transition-state theory on rev-vdW-DF2//r2SCAN+rVV10 run on bare Ru(0001), bis(ethylcyclopentadienyl)ruthenium adsorbed on a full inhibitor layer of methanesulfonic acid (bound by MeSO3H → CH3SO3* + ½ H2; 5.7 per nm²), less one molecule per cell,, 1.57 nm² cell, gas at 10 Pa (remark: not checked against measurements; with estimated vibrations) finished: log10 of the equilibrium fractional coverage by the intact molecule at 250 °C, ignoring reactions = -8.3
LAK on r2SCAN geometries run on amorphous InGaZnO4, Zn atom (neighbours O at 1.94, 2.00, 2.03 and 2.09 Å; H at 1.72 Å; nearest metal Zn at 2.85 Å; 1.72 Å from the defect) at interstitial H (charge 0; as H on metal; nearest metals Zn at 1.7 Å, In at 2.1 Å, In at 2.7 Å, In at 3.1 Å and Ga at 3.3 Å) (remark: a learned potential made the glass; the structure isn't a minimum in HSE06; the isotropic part lacks core polarization; this form is never the stable one in HSE06) finished: ⁶⁷Zn isotropic hf coupling = -33.9 MHz, smallest-magnitude principal value of the ⁶⁷Zn hyperfine tensor = -19.2 MHz, intermediate-magnitude principal value of the ⁶⁷Zn hyperfine tensor = -32.2 MHz, largest-magnitude ⁶⁷Zn A-tensor principal component = -50.2 MHz
rev-vdW-DF2 run on Ta(NMe2)5 adsorbed on Ir(111), with a quarter layer of O in fcc hollows (2×2), molecular adsorption, coverage 0.98 nm⁻² (remark: at best metastable, as a reacted form is lower in r2SCAN+rVV10) finished: d_min(H_ads-Ir_surf) = 1.90 Å
RPBE on r2SCAN geometries run on tetragonal tin (Sn) (I4₁/amd), slip on (010) with slip vector [100] (remark: not checked against measurements) finished: unstable stacking fault energy γ_usf with relaxation only normal to the slip plane = 223 mJ/m²
LAK on r2SCAN geometries run on amorphous In₂O₃ (a-In₂O₃), In atom (bonded to 5 O and 1 H; to 6 O without the defect; 1.86 Å from the defect) at interstitial H (charge -1; as H on metal; nearest metals In at 1.8 Å, In at 1.9 Å, In at 3.2 Å, In at 3.3 Å and In at 3.4 Å) (remark: such values missed their lab check, which had only other elements; a learned potential made the glass; usually not the lowest form at this charge; includes a lasting rearrangement of the glass) finished: nuclear quadrupole interaction constant C_Q(¹¹⁵In) = 223 MHz
PBE0-D3(BJ)//ωB97X-D3(BJ) run on the gas-phase dissociation SiH(SH) → Si(SH) + H (remark: not checked against measurements) finished: bond cleavage energy at 0 K = 3.03 eV
DFT-PBEsol run on Ti-substituted ZrO₂ (monoclinic, P21/c) with a Ti cation fraction of 6.25%, lattice-matched to the polar phase's (001) plane under +2% biaxial strain, own minimum-energy orientation, cation disorder from a single Zr₃₀Ti₂O₆₄ SQS (remark: not checked against measurements) finished: mean static relative permittivity at constant strain = 21.6, εr,⊥ (static, clamped), long axis and twofold axis in the film's plane = 25.1, orientationally averaged ε∞ = 5.40, smallest principal static relative permittivity, strain-clamped = 17.8, intermediate principal low-frequency dielectric constant at constant strain, ionic plus electronic = 21.9, largest principal static relative permittivity ε^S = 25.2
DFT (r2SCAN) run on Zn at the Σ11 (332)[1-10] symmetric tilt grain boundary in bcc Mo, substituting for Mo 1.9 Å from the boundary plane, one solute atom per 0.93 nm² (remark: this method missed its lab check) finished: dopant or impurity segregation energy, bulk Mo substitutional site as zero (negative if trapped) = -0.42 eV